According to PBE+D3(BJ), WRe3S4Se4 (space group P-6m2) has a density of 9.100 g/cm³, a mean distance to the nearest neighbour of 2.468 Å, a lattice constant a of 3.161 Å, a lattice constant c of 25.02 Å, a mean distance from W to its 6 nearest neighbours of 2.411 Å and a mean distance from Re to its 6 nearest neighbours of 2.490 Å.
At the r2SCAN level, Bi substituting for Ge in GeSiO4 (space group Cmmm) (1 in 4) (remark: doubtful) shows a net spin moment of the cell of 0.500 μB and a largest spin moment on one atom of 0.125 μB.